{"compound": "trigonal YAlSi", "space_group": "P31m", "system": "neutral Bᵢ, pure-element reservoirs, 27-atom supercell", "method": "SevenNet-0 (machine-learned potential)", "defect formation energy [eV]": 0.42}
{"compound": "orthorhombic MgLa₂Ir₃Ge₄", "space_group": "C222", "system": "Ga_Ge (site 1 of 3), 1 out of 12", "method": "r2SCAN+SOC", "remark": "doubtful: it includes the strain energy of another functional's geometry", "substitution energy [eV]": 0.07}
{"compound": "HfZr2TiN4", "space_group": "C2/m", "system": "(010) surface, 4.7 Å film", "method": "DFT (PBEsol)", "density of states within about 0.2 eV of the Fermi level [states/eV per atom]": 0.627}
{"compound": "tetragonal Nb₅In", "space_group": "P4/mmm", "system": "(110) face, 4.8 Å slab", "method": "HSEsol+SOC", "remark": "doubtful: it includes the strain energy of another functional's geometry", "surface energy [J/m²]": 2.20}
{"compound": "orthorhombic ordered NbNiGe₀.₅Si₀.₅", "space_group": "Pmc2₁", "system": "(010) face, 14.2 Å slab", "method": "r2SCAN+rVV10", "work function [eV]": 4.23}
{"compound": "BaZnAl2", "space_group": "R-3m", "method": "PET-MAD-S 1.6 (machine-learned potential)", "energy of formation [eV per atom]": -0.25}
{"compound": "TaPtS2Se2", "space_group": "Cm", "system": "sheet, 1 layer", "method": "HSE12s", "density of states within about 0.2 eV of the Fermi level [states/eV per atom]": 0.573}
{"compound": "tetragonal CaPd₄Ge₂", "space_group": "P4₂/mnm", "system": "Ag_Pd, 1 out of 16", "method": "r2SCAN meta-GGA", "lattice constant a [Å]": 7.933, "lattice constant c [Å]": 3.853, "mean distance from the doped site to its 9 nearest neighbours [Å]": 2.778, "change in volume per atom [%]": 0.810}